Q: What does r2SCAN give for monoclinic ordered BeSnAs0.5P1.5 in #5 (for T = 300 K)?
A: The κ_lat (a axis) is 27 W/mK, the lattice thermal conductivity along the b axis is 27 W/mK and the κL,c is 29 W/mK.

Task: estimate the r2SCAN result for the Al 2p core level of Co2FeAl in P4/mmm (reference: aluminium, in space group 225).
Answer: binding energy below the Fermi energy 71.83 eV, core-level shift -0.87 eV, initial-state term of the binding energy shift ΔEB -1.31 eV and core-hole screening contribution to the binding energy shift 0.44 eV